First-principles data

When B at the Σ9 (114)[1-10] symmetric tilt grain boundary in bcc W (one solute atom per 0.85 nm²) is calculated with r²SCAN (remark: not checked against measurements), the free-surface segregation energy from an interstitial site in bulk W (negative if bound) (solute left where the cleavage finds it) is -3.72 eV.